DFT results

BiSbTe3 (space group R3m), atomically thin sheet, 3 layers thick by PBE+D3(BJ) → cleavage energy Ecl 0.47 J m⁻²
CGeSiSn (space group R3m) by DFT-PBE → density of electronic states g(E) within roughly 0.2 eV on either side of the Fermi level 0.044 states/eV per atom
Ag3Ga (space group R-3m) by DFT-r2SCAN → cell length a 5.774 Å, c-axis lattice parameter 7.034 Å, mass density 9.647 g/cm3, mean nearest-neighbor separation 2.877 Å, avg. distance from Ga to its 12 NNs 2.882 Å
HfSi2Ti, (010) slab, with a thickness of about 10 Å, orientation given in the ordered crystal's own axes by DFT-PBE → density of electronic states g(E) within roughly 0.2 eV on either side of the Fermi level 0.699 states/eV per atom
Mo2Zr Laves phase, V_{Zr}×, periodic cell with 24 atoms by DFT-PBE → mean outward NN displacement Δr around the defect -0.013 Å, maximum host-atom displacement 0.025 Å
Ge3NiPd2PtSi (space group Pm) by PET-OMat-S (machine-learned potential) → formation enthalpy -0.43 eV atom⁻¹
Al2AsP(11-20) surface (space group R3m), 5.9 Å thick by DFT-HSE06 → calculated Eg (direct) 0.938 eV
CGe2Si3 (space group Cm), V_{Si}× (next to 2 C), relative to the pure elements, supercell of 30 atoms by DFT-PBEsol → E_form 1.97 eV